Crystal, Space group, Case, Theory, Remark, Calculated largest gap near EF [eV], Calculated HOMO-LUMO energy gap ΔEHL [eV]
Mg₂CdZn₅O₈, "P3m1, #156", "neutral Zn vacancy defect (Vac_Zn) (site 2 of 5), 64-atom simulation cell", r2SCAN+D3(BJ)-ATM, "doubtful: the moment doesn't fit the electron count, so bands are partly filled on this k-mesh", 0.452, 0.000
rhombohedral KNbO₃, "R3m, #160", "La incorporated on the K sublattice (La_K), 1 of 7 replaced", HSE06, -, 3.115, 0.000